When the ligand transfer F* + NbCl5 → Cl* + NbFCl4, which hands Cl to a top Al atom (originally bonded to 2 O and 2 F) on amorphous Al2O3 with 7.2 F per nm² (1.11 nm² cell) is calculated with r2SCAN+rVV10 (remark: this method missed its lab check on barriers; a higher saddle may lie on the way; one patch of a glass that a learned potential made; the surface is metastable, as it has a lower form), the activation energy from the adsorbed state is 0.68 eV, the TS energy relative to separated reactants is -0.77 eV, the ETS − E_products(ads) is 0.14 eV and the maximum energy climb along the path through desorption, from any state to a later one is 1.45 eV.
We ran harmonic transition-state theory on rev-vdW-DF2 on cyclo[C(CH2CH3)CH2CH2CH2CH2]* → cyclo[C(CH2CH3)CH2CH2CH2CH]* + H* on Rh(100) (remark: this method missed its lab check on barriers) and found that its decadic logarithm of the forward rate coefficient in s⁻¹ at 200 °C is 12.8, its decadic logarithm of the forward rate coefficient in s⁻¹ at 300 °C is 12.8, its decadic logarithm of the forward rate coefficient in s⁻¹ at 400 °C is 12.8 and its base-10 logarithm of the per-site reverse rate constant in s⁻¹ at 300 °C and unit coverages is 6.7.
When Ca on Zr's site in monoclinic ZrO2 (P21/c) (charge -1, spin 1/2, about C1 symmetry, nucleus: Zr with 7 O at 2.04 to 2.24 Å, 2.12 Å from the atom with the most spin) is calculated with DD-PBE0 on HSE06 geometries (remark: this charge is never the stable one; the isotropic part lacks core polarization), the ⁹¹Zr dipolar hyperfine term T (A∥ = a_iso + 2T) is 0.57 MHz.
We ran RPBE on r2SCAN geometries on one impact of a neutral 25 eV Ar atom on α-quartz SiO2(0001) bearing 9.7 nm⁻² geminal silanols, OH-to-Cl exchanged at 6.3 nm⁻² (incident along the surface normal, on a trajectory passing 1.52 Å from the Cl atom 0.7 Å above the top and 1.33 Å from the O atom 2.2 Å below the top, substrate at 0 K, at the moment of maximum force on the projectile) (remark: not checked against measurements; one trajectory, not a mean) and found that its P.E. w.r.t. the resting slab and a non-interacting projectile is 11.19 eV.
We ran binary-encounter-Bethe (BEB) theory on G0W0 levels//ωB97X-D3(BJ) on gaseous In(NCO)2 (name: bis(isocyanato)indium) (remark: not checked against measurements) and found that its total electron-impact ionization cross section at 10 eV is 0.0515 Å², its total electron-impact ionization cross section at 12 eV is 0.404 Å², its total electron-impact ionization cross section at 15 eV is 1.50 Å², its total electron-impact ionization cross section at 20 eV is 3.96 Å², its total electron-impact ionization cross section at 30 eV is 7.87 Å² and its total electron-impact ionization cross section at 50 eV is 11.8 Å².
We ran ωB97M-V/SMD//B3LYP-D4 on the aqueous cleavage of the B-O bond of B(OH)F-OSi(OH)3 (a cluster model of borosilicate glass) by HO2⁻ (keeping its O-O bond) (3 additional explicit water molecules, 1 M etchant, associative mechanism) (remark: this method missed its lab check) and found that its free energy of the pre-reaction complex with respect to the isolated reactants at 25 °C is -23.2 kJ mol⁻¹, its ΔG_TS1 referenced to the separate reactants (B–O bond making and H transfer, T = 25 °C) is -8.1 kJ mol⁻¹, its free energy of the adduct intermediate relative to the isolated reactants at 25 °C is -72.4 kJ mol⁻¹, its ΔG‡(TS2) with respect to the separated reactants for B–O bond scission at 25 °C is 8.5 kJ mol⁻¹ and its product-complex free energy at 25 °C, referenced to the free reactants is -59.3 kJ mol⁻¹.
When ZnO (P63mc) with P on 6.25% of the Zn sites (2.6×10²¹ cm⁻³) (periodic array of neutral dopants, at the undoped r2SCAN lattice, site symmetry m, no spin-orbit coupling) is calculated with LAK on r2SCAN geometries (remark: not checked against measurements; the Fermi level is uncertain), the Fermi level relative to the conduction band minimum is 1.256 eV.
We ran r2SCAN+rVV10 on a surface Mo atom (bonded to 10 Mo, and to O and C of the adsorbate; level with the adsorbate-free surface's top heavy atom; one of 3 alike) beside intact adsorbed Cr(CO)6 on clean Mo(110) (adsorbate coverage of 0.89 per nm²) and found that its shortest Mo–Mo bond is 2.65 Å, its d_max(Mo–Mo) is 3.21 Å, its surface–adsorbate Mo–O bond length is 2.13 Å and its surface–adsorbate Mo–C bond length is 2.21 Å.